First-principles data

Within PBE, Cu2TlInSe2S2 (P-4) (2 + 2 superlattice) is found to have a formation energy per atom of -0.4 eV per atom.

Within r2SCAN, a sheet of TaS2 (two layers, turned 180°, S over S) is found to have a vacuum work function of 5.1 eV.

A-type Gd2O3 was studied in PBEsol, where its hole conductivity effective mass (directional harmonic mean) equals 1.006 m0 and its maximum spin magnetic moment on a single atom equals 6.905 μB.

Within PBEsol, Mg4SiGe (P4/mmm) (1 + 1 superlattice) is found to have a formation energy per atom of -0.2 eV per atom.